DFT results

## Ca4Fe in Pm-3m
r2SCAN meta-GGA results
density of states within about 0.2 eV of the Fermi level: 0.654 states/eV per atom
spin polarisation near the Fermi level: -12.93 %
largest spin moment on one atom: 2.824 μB